Simulation summary

clean amorphous InGaZnO4, surface Zn atom (bonded to H and 3 O; 1.1 Å below the adsorbate-free surface's top heavy atom) beside intact adsorbed SiH2I2, coverage 0.86 per nm² by PBEsol ΔSCF on r²SCAN+rVV10 geometries (remark: its lab check passed, but had no case like this; one small patch, and a learned potential made the glass; its calibration, in a metal, may not carry over; at best metastable, as a reacted form is lower) => Zn 2p3/2 core-electron binding energy (CEBE) from the adsorbate-free substrate's vacuum level on a scale anchored to one measured line 1028.25 eV
hydroxylated wurtzite ZnO(0001), with 5.6 bridging OH per nm², surface Zn atom (bonded to 3 O, and to Cl of the adsorbate; 1.3 Å below the adsorbate-free surface's top heavy atom) beside reacted AlMe2Cl (split into C2H6Al (on O) and Cl (on Zn)), coverage 0.92 per nm² by r²SCAN ΔSCF on r²SCAN+rVV10 geometries (remark: its lab check passed, but had no case like this; the slab has an unscreened polarization field; the slab's own field lowers the top's lines by roughly 0.2 eV against the substrate's; its calibration, in a metal, may not carry over; other products may be lower) => Zn 2p3/2 core-electron binding energy (CEBE) from the adsorbate-free substrate's vacuum level on a scale anchored to one measured line 1024.51 eV